Relaxed structures from a DFT study of Cd on Al's site at the Al core of the 90° Shockley partial in AlSb (F-43m)

They can include metastable forms and reference structures, such as a clean host or a free molecule. Learned potentials proposed many of the starting structures, and made any amorphous part.

The defect in the dipole's cell (Al287CdSb288, charge +1), relaxed in r2SCAN:
576
Lattice="21.3824 -21.4636 0.0156 23.9224 21.4636 -0.0279 0 0 17.4789" pbc="T T T"
Sb 22.256 -18.34 0.021
Al 24.752 -17.432 0.027
Sb 24.637 -14.756 0.016
Sb 17.073 -14.749 0.016
Al 19.603 -13.857 0.018
Al 27.121 -13.811 0.008
Sb 11.959 -11.18 0.027
Sb 19.567 -11.177 0.011
Sb 27.092 -11.149 0.002
Al 22.092 -10.283 0.008
Sb 22.128 -7.604 0.003
Al 9.396 -6.659 0.022
Al 24.65 -6.7 0
Al 32.134 -6.743 0.019
Sb 32.196 -4.067 0.018
Sb 9.327 -3.965 0.027
Sb 24.781 -4.02 -0.004
Al 4.19 -3.12 0.024
Al 1.25 0.454 0.036
Cd 15.329 0.642 0.015
Sb 8.309 3.137 0.001
Sb 23.012 3.122 -0.011
Sb 38.589 3.087 0.016
Al 25.552 4.04 -0.007
Al 41.115 4.036 -0.003
Sb 18.186 6.726 -0.005
Sb 25.683 6.716 -0.002
Sb 33.325 6.651 0.037
Al 20.691 7.611 -0.007
Al 28.221 7.605 0.006
Al 35.871 7.574 0.005
Sb 13.216 10.271 -0.015
Sb 20.724 10.279 0.002
Sb 28.27 10.289 0.003
Al 15.723 11.128 0.024
Al 23.229 11.185 -0.005
Al 30.805 11.183 0.019
Sb 23.195 13.862 -0.006
Sb 30.791 13.875 0.003
Al 18.19 14.674 -0.01
Al 25.706 14.76 -0.006
Sb 25.596 17.437 -0.014
Al 20.554 18.313 -0.015
Sb 3.811 -0.452 0.114
Al 8.808 0.478 0.108
Al 33.3 3.948 0.09
Sb 15.696 13.786 0.072
Al 34.718 -3.275 0.214
Sb 35.253 -0.666 0.736
Sb 37.898 -0.664 1.935
Al 12.134 0.731 1.894
Al 13.26 -6.639 2.135
Sb 13.326 -3.936 2.061
Sb 31.344 -0.497 2.124
Al 26.463 0.468 2.099
Sb 11.875 3.326 2.126
Al 9.466 7.659 2.129
Sb 18.492 -18.325 2.199
Al 21.006 -17.423 2.205
Sb 20.876 -14.752 2.198
Sb 28.364 -14.712 2.178
Al 15.756 -13.895 2.201
Al 23.387 -13.856 2.197
Sb 15.752 -11.193 2.193
Sb 23.346 -11.182 2.189
Sb 30.827 -11.158 2.168
Al 18.294 -10.292 2.197
Al 25.852 -10.274 2.19
Al 33.347 -10.344 2.18
Al 10.692 -10.248 2.216
Sb 33.338 -7.699 2.184
Sb 18.336 -7.604 2.198
Sb 25.883 -7.603 2.182
Sb 10.705 -7.535 2.209
Al 20.878 -6.71 2.189
Al 28.393 -6.715 2.178
Sb 5.514 -3.989 2.214
Sb 21.01 -4.029 2.189
Sb 28.494 -4.039 2.174
Al 38.265 -3.306 2.191
Al 31.004 -3.171 2.198
Al 15.959 -3.135 2.175
Al 23.553 -3.115 2.176
Al 8.043 -3.038 2.246
Sb 23.901 -0.448 2.154
Al 18.91 0.428 2.175
Al 42.804 0.474 2.158
Sb 4.615 3.118 2.195
Sb 19.243 3.101 2.161
Sb 26.826 3.131 2.164
Al 37.184 3.893 2.198
Al 21.768 4.015 2.169
Al 29.407 4.001 2.176
Al 7.065 4.094 2.163
Al 14.389 4.175 2.184
Sb 37.134 6.611 2.183
Sb 21.911 6.692 2.177
Sb 29.499 6.689 2.183
Sb 14.428 6.814 2.196
Al 16.957 7.605 2.184
Al 24.428 7.61 2.181
Al 32.056 7.559 2.231
Sb 16.971 10.261 2.205
Sb 24.481 10.29 2.182
Sb 32.088 10.266 2.203
Al 19.47 11.158 2.187
Al 27.004 11.194 2.185
Sb 19.433 13.826 2.189
Sb 26.988 13.877 2.181
Al 21.926 14.739 2.18
Al 29.515 14.788 2.189
Sb 21.809 17.412 2.169
Al 24.298 18.327 2.168
Sb 23.944 20.999 2.178
Al 35.835 -6.854 2.299
Sb 16.381 -0.509 2.281
Al 5.142 0.469 2.262
Sb 34.535 3.038 2.324
Sb 35.799 -4.204 2.426
Sb 7.772 -0.354 2.425
Al 33.791 0.459 2.657
Sb 12.758 -0.469 4.162
Al 38.913 0.455 4.238
Al 12.126 -3.091 4.299
Sb 27.588 -0.451 4.319
Sb 41.5 -0.462 4.281
Al 30.094 0.466 4.251
Sb 15.545 3.13 4.333
Sb 23.017 3.121 4.348
Al 25.561 4.032 4.347
Al 41.11 4.025 4.348
Sb 10.704 6.838 4.321
Al 20.555 18.334 4.347
Sb 22.261 -18.339 4.387
Al 24.757 -17.432 4.396
Sb 17.07 -14.762 4.38
Sb 24.631 -14.763 4.383
Al 19.601 -13.868 4.38
Al 27.125 -13.858 4.38
Sb 11.959 -11.195 4.393
Sb 19.57 -11.19 4.374
Sb 27.077 -11.194 4.372
Al 14.489 -10.25 4.372
Al 22.094 -10.293 4.373
Al 29.577 -10.313 4.36
Sb 29.574 -7.662 4.363
Sb 22.134 -7.615 4.366
Sb 14.512 -7.542 4.353
Al 32.095 -6.885 4.37
Al 17.079 -6.691 4.388
Al 24.652 -6.704 4.364
Al 9.446 -6.572 4.401
Sb 32.092 -4.25 4.359
Sb 39.49 -4.101 4.404
Sb 17.177 -4.008 4.399
Sb 24.778 -4.029 4.355
Sb 9.459 -3.839 4.412
Al 4.159 -3.132 4.387
Al 19.756 -3.118 4.368
Al 27.298 -3.123 4.354
Sb 3.806 -0.459 4.381
Sb 20.092 -0.448 4.398
Al 1.272 0.46 4.359
Al 15.266 0.461 4.446
Al 22.668 0.454 4.357
Sb 30.66 3.097 4.387
Sb 38.565 3.112 4.363
Sb 8.218 3.269 4.391
Al 18.058 4.014 4.356
Al 10.68 4.201 4.371
Sb 33.319 6.638 4.443
Sb 18.162 6.686 4.369
Sb 25.693 6.713 4.358
Al 20.672 7.583 4.362
Al 28.231 7.611 4.363
Al 35.871 7.557 4.377
Al 13.207 7.677 4.379
Sb 13.205 10.318 4.376
Sb 20.712 10.255 4.366
Sb 28.286 10.301 4.365
Al 15.731 11.116 4.399
Al 23.216 11.171 4.367
Al 30.824 11.213 4.379
Sb 15.716 13.763 4.443
Sb 23.183 13.847 4.364
Sb 30.833 13.918 4.37
Al 18.191 14.694 4.383
Al 25.692 14.747 4.363
Sb 25.574 17.423 4.354
Al 33.287 3.933 4.51
Al 34.514 -3.301 4.603
Al 8.811 0.686 4.748
Sb 34.011 -0.68 5.141
Al 11.13 0.686 5.908
Sb 31.352 -0.664 6.303
Al 28.373 -6.751 6.549
Al 20.894 -6.711 6.548
Sb 28.445 -4.088 6.546
Sb 21.027 -4.034 6.535
Al 30.957 -3.293 6.53
Al 23.567 -3.119 6.54
Sb 23.915 -0.453 6.528
Sb 37.909 -0.51 6.476
Al 26.443 0.484 6.52
Al 42.789 0.458 6.47
Sb 19.264 3.105 6.544
Sb 26.807 3.144 6.541
Sb 11.909 3.194 6.473
Al 21.788 4.013 6.537
Al 29.371 4.032 6.545
Al 14.4 4.069 6.529
Sb 14.433 6.73 6.534
Sb 21.914 6.691 6.546
Al 24.433 7.599 6.544
Al 9.462 7.659 6.524
Sb 24.477 10.277 6.549
Sb 26.968 13.853 6.547
Al 21.928 14.746 6.547
Sb 21.812 17.425 6.535
Al 24.304 18.337 6.539
Sb 23.972 21.014 6.516
Sb 18.466 -18.339 6.564
Al 20.988 -17.441 6.571
Sb 20.865 -14.767 6.567
Sb 28.355 -14.708 6.586
Al 15.801 -13.852 6.567
Al 23.378 -13.87 6.569
Sb 15.774 -11.165 6.552
Sb 23.336 -11.195 6.56
Sb 30.824 -11.152 6.551
Al 10.695 -10.251 6.578
Al 18.316 -10.29 6.56
Al 25.841 -10.291 6.554
Al 33.336 -10.311 6.578
Sb 33.333 -7.663 6.583
Sb 18.359 -7.612 6.552
Sb 25.864 -7.622 6.551
Sb 10.707 -7.538 6.58
Al 35.843 -6.844 6.637
Al 13.259 -6.625 6.558
Sb 5.465 -4.037 6.567
Sb 13.315 -3.915 6.563
Al 38.228 -3.191 6.566
Al 7.973 -3.075 6.582
Al 15.929 -3.054 6.592
Al 4.886 0.45 6.626
Al 18.826 0.447 6.599
Sb 4.59 3.124 6.577
Al 37.28 4.013 6.584
Al 7.048 4.097 6.603
Sb 29.486 6.712 6.556
Sb 37.193 6.697 6.56
Al 16.944 7.588 6.558
Al 32.039 7.591 6.598
Sb 16.968 10.248 6.581
Sb 32.082 10.288 6.571
Al 19.471 11.138 6.553
Al 26.999 11.173 6.551
Sb 19.445 13.802 6.553
Al 29.49 14.751 6.55
Sb 35.811 -4.192 6.716
Sb 7.37 -0.453 6.687
Sb 34.74 3.087 6.7
Sb 16.212 -0.377 6.769
Al 35.477 0.503 7.022
Sb 11.126 -0.442 8.37
Al 11.794 -3.045 8.645
Sb 27.762 -0.448 8.64
Al 39.164 0.446 8.608
Al 30.355 0.462 8.604
Sb 19.573 -11.19 8.746
Sb 27.087 -11.148 8.745
Al 14.5 -10.276 8.742
Al 22.095 -10.288 8.745
Al 29.593 -10.261 8.732
Sb 14.545 -7.582 8.717
Sb 22.134 -7.609 8.738
Sb 29.619 -7.597 8.739
Al 17.102 -6.71 8.732
Al 24.654 -6.701 8.737
Sb 39.484 -4.128 8.724
Sb 17.234 -4.033 8.718
Sb 24.786 -4.021 8.728
Al 19.799 -3.134 8.725
Al 27.31 -3.108 8.726
Sb 20.176 -0.472 8.702
Sb 41.672 -0.468 8.695
Al 22.699 0.46 8.701
Sb 8.302 3.123 8.742
Sb 23.025 3.125 8.725
Sb 30.691 3.119 8.705
Sb 15.635 3.27 8.73
Al 25.562 4.04 8.729
Al 41.116 4.032 8.737
Al 10.736 4.126 8.664
Al 18.129 4.086 8.732
Sb 18.202 6.74 8.741
Sb 25.685 6.714 8.735
Sb 10.708 6.777 8.689
Al 13.215 7.62 8.718
Al 20.704 7.618 8.734
Al 28.221 7.6 8.744
Al 35.871 7.572 8.745
Sb 13.213 10.269 8.724
Sb 20.728 10.284 8.742
Sb 28.264 10.281 8.742
Al 23.232 11.187 8.735
Sb 23.192 13.862 8.734
Sb 30.772 13.856 8.743
Al 18.19 14.675 8.73
Al 25.702 14.758 8.734
Sb 25.586 17.433 8.727
Al 20.556 18.314 8.725
Sb 22.243 -18.344 8.763
Al 24.736 -17.433 8.77
Sb 17.074 -14.754 8.756
Sb 24.63 -14.758 8.758
Al 19.606 -13.867 8.756
Al 27.113 -13.811 8.755
Sb 11.96 -11.182 8.767
Al 9.371 -6.68 8.766
Al 32.131 -6.736 8.757
Sb 32.195 -4.061 8.757
Sb 9.278 -3.999 8.772
Al 4.176 -3.124 8.766
Al 8.64 0.433 8.842
Al 1.236 0.45 8.78
Sb 38.59 3.085 8.757
Al 33.3 3.947 8.828
Sb 33.325 6.65 8.776
Al 15.721 11.128 8.765
Al 30.798 11.171 8.759
Sb 15.696 13.786 8.812
Sb 3.787 -0.458 8.858
Al 34.719 -3.273 8.953
Al 15.082 0.681 9.029
Sb 35.254 -0.664 9.477
Al 12.735 0.681 10.161
Sb 37.9 -0.664 10.675
Sb 13.334 -3.898 10.767
Al 26.486 0.47 10.83
Sb 11.942 3.189 10.814
Sb 18.491 -18.326 10.942
Sb 20.876 -14.755 10.942
Sb 28.361 -14.721 10.918
Al 15.756 -13.898 10.941
Al 23.386 -13.857 10.941
Sb 15.753 -11.197 10.933
Sb 23.345 -11.182 10.931
Sb 30.823 -11.158 10.906
Al 18.299 -10.306 10.929
Al 25.85 -10.272 10.933
Al 33.34 -10.334 10.912
Sb 33.335 -7.691 10.92
Sb 18.349 -7.623 10.92
Sb 25.881 -7.599 10.924
Sb 10.714 -7.526 10.944
Al 20.885 -6.716 10.922
Al 28.39 -6.709 10.921
Al 13.267 -6.607 10.864
Sb 21.025 -4.036 10.916
Sb 28.491 -4.033 10.915
Al 38.265 -3.306 10.931
Al 31.002 -3.168 10.938
Al 15.983 -3.082 10.879
Al 23.565 -3.115 10.909
Sb 16.572 -0.462 10.901
Sb 31.338 -0.493 10.864
Sb 23.934 -0.449 10.874
Al 19.062 0.443 10.919
Al 42.81 0.473 10.906
Sb 4.603 3.113 10.934
Sb 19.299 3.117 10.914
Sb 26.833 3.134 10.904
Al 37.183 3.892 10.938
Al 21.808 4.029 10.916
Al 29.412 4.004 10.917
Al 7.057 4.08 10.892
Al 14.387 4.168 10.885
Sb 37.133 6.61 10.923
Sb 21.927 6.703 10.919
Sb 29.503 6.692 10.923
Sb 14.452 6.808 10.918
Al 16.967 7.617 10.926
Al 24.44 7.616 10.922
Al 9.461 7.657 10.862
Sb 16.977 10.271 10.944
Sb 24.484 10.294 10.923
Sb 32.092 10.27 10.943
Al 19.475 11.164 10.927
Al 27.005 11.193 10.926
Sb 19.436 13.831 10.929
Sb 26.983 13.875 10.922
Al 21.928 14.742 10.921
Al 29.508 14.781 10.931
Sb 21.81 17.415 10.912
Al 24.299 18.329 10.913
Sb 23.953 21.001 10.936
Al 21.004 -17.426 10.95
Al 10.697 -10.24 10.955
Al 35.834 -6.852 11.037
Sb 5.498 -3.999 10.956
Al 8.022 -3.049 10.995
Al 5.106 0.46 11.018
Al 32.059 7.563 10.971
Sb 34.533 3.039 11.064
Sb 35.798 -4.202 11.166
Sb 7.705 -0.376 11.192
Al 33.788 0.46 11.396
Sb 12.8 -0.405 12.68
Al 12.173 -3.005 13.008
Sb 41.499 -0.462 13.024
Al 15.316 0.425 13.036
Al 30.091 0.467 12.995
Al 38.912 0.456 12.978
Sb 15.558 3.116 13.037
Al 10.718 4.158 12.998
Sb 10.714 6.808 13.031
Sb 22.264 -18.339 13.134
Al 24.76 -17.433 13.138
Sb 17.069 -14.761 13.121
Sb 24.632 -14.763 13.126
Al 19.6 -13.866 13.123
Al 27.127 -13.859 13.117
Sb 11.961 -11.191 13.132
Sb 19.569 -11.188 13.116
Sb 27.077 -11.194 13.112
Al 22.093 -10.29 13.114
Al 29.576 -10.312 13.097
Al 14.489 -10.243 13.107
Sb 29.573 -7.661 13.104
Sb 22.132 -7.613 13.108
Sb 14.514 -7.534 13.079
Al 32.093 -6.884 13.11
Al 17.089 -6.706 13.095
Al 24.649 -6.7 13.106
Al 9.46 -6.553 13.133
Sb 32.09 -4.249 13.099
Sb 39.49 -4.1 13.144
Sb 17.203 -4.032 13.079
Sb 24.776 -4.024 13.098
Sb 9.496 -3.819 13.136
Al 4.163 -3.131 13.133
Al 19.78 -3.126 13.096
Al 27.296 -3.119 13.097
Sb 20.215 -0.467 13.123
Sb 27.584 -0.447 13.067
Al 1.284 0.461 13.123
Al 22.75 0.455 13.094
Sb 23.037 3.127 13.101
Sb 30.66 3.099 13.13
Sb 38.564 3.113 13.104
Sb 8.241 3.255 13.107
Al 18.059 4.013 13.089
Al 25.575 4.039 13.093
Al 41.109 4.026 13.09
Sb 18.171 6.686 13.106
Sb 25.702 6.719 13.101
Al 20.678 7.586 13.102
Al 28.238 7.617 13.104
Al 35.871 7.56 13.116
Al 13.204 7.689 13.078
Sb 13.203 10.328 13.1
Sb 20.716 10.258 13.106
Sb 28.293 10.307 13.106
Al 15.731 11.12 13.135
Al 23.22 11.173 13.108
Al 30.83 11.221 13.118
Sb 23.186 13.85 13.105
Sb 30.845 13.928 13.107
Al 18.191 14.696 13.123
Al 25.695 14.75 13.105
Sb 25.578 17.425 13.098
Al 20.555 18.335 13.089
Sb 3.823 -0.457 13.166
Sb 33.32 6.64 13.184
Sb 15.716 13.766 13.182
Al 34.512 -3.3 13.343
Al 33.287 3.935 13.25
Al 8.839 0.67 13.46
Sb 34.007 -0.679 13.881
Al 11.233 0.741 14.483
Sb 31.349 -0.665 15.046
Sb 16.381 -0.497 15.24
Sb 37.904 -0.51 15.214
Al 42.786 0.46 15.213
Sb 11.908 3.239 15.167
Al 14.39 4.121 15.187
Sb 14.428 6.772 15.238
Al 9.477 7.647 15.234
Sb 18.469 -18.336 15.306
Al 20.99 -17.436 15.314
Sb 20.865 -14.762 15.311
Sb 28.367 -14.71 15.319
Al 23.378 -13.867 15.31
Al 15.799 -13.847 15.306
Sb 15.772 -11.159 15.289
Sb 23.334 -11.192 15.303
Sb 30.83 -11.162 15.281
Al 18.312 -10.279 15.299
Al 25.841 -10.289 15.293
Al 33.34 -10.315 15.311
Al 10.698 -10.244 15.316
Sb 33.334 -7.667 15.321
Sb 18.351 -7.6 15.287
Sb 25.862 -7.62 15.293
Sb 10.716 -7.529 15.313
Al 28.372 -6.751 15.291
Al 20.89 -6.709 15.291
Al 13.267 -6.612 15.285
Sb 28.442 -4.088 15.289
Sb 5.49 -4.024 15.307
Sb 21.024 -4.033 15.282
Sb 13.337 -3.901 15.272
Al 30.956 -3.295 15.273
Al 38.226 -3.191 15.306
Al 8.012 -3.078 15.308
Al 15.973 -3.123 15.278
Al 23.565 -3.117 15.286
Sb 23.921 -0.452 15.299
Al 18.917 0.427 15.277
Al 26.447 0.485 15.277
Sb 4.614 3.127 15.314
Sb 19.25 3.1 15.284
Sb 26.81 3.146 15.29
Al 21.777 4.013 15.281
Al 29.374 4.035 15.29
Al 37.279 4.015 15.324
Al 7.073 4.096 15.315
Sb 21.915 6.692 15.287
Sb 29.489 6.716 15.298
Sb 37.193 6.699 15.299
Al 16.947 7.597 15.287
Al 24.434 7.602 15.285
Al 32.041 7.595 15.339
Sb 16.97 10.255 15.317
Sb 24.481 10.281 15.29
Sb 32.086 10.294 15.311
Al 19.474 11.142 15.291
Al 27.004 11.179 15.29
Sb 19.447 13.805 15.293
Sb 26.979 13.86 15.287
Al 21.929 14.748 15.287
Al 29.504 14.761 15.288
Sb 21.814 17.426 15.276
Al 24.306 18.338 15.281
Sb 23.968 21.014 15.265
Al 35.842 -6.844 15.376
Al 4.964 0.459 15.39
Sb 34.739 3.088 15.44
Sb 35.81 -4.193 15.455
Sb 7.482 -0.444 15.469
Al 35.474 0.503 15.761
Sb 11.452 -0.372 17.082
Al 39.157 0.447 17.346
Al 30.353 0.461 17.349
Al 11.871 -3.05 17.399
Sb 41.663 -0.47 17.431
Sb 27.76 -0.449 17.395
Sb 30.692 3.117 17.447
Sb 15.516 3.368 17.438
Al 10.724 4.157 17.356
Sb 10.714 6.798 17.423
Al 13.225 7.623 17.447
Al 14.499 -10.271 17.48
Al 29.6 -10.27 17.466
Sb 14.542 -7.577 17.453
Sb 29.622 -7.604 17.476
Al 17.099 -6.704 17.478
Sb 39.482 -4.128 17.463
Sb 17.224 -4.027 17.469
Al 19.789 -3.133 17.471
Al 27.307 -3.11 17.469
Sb 20.132 -0.469 17.469
Al 22.667 0.458 17.461
Al 18.061 4.067 17.46
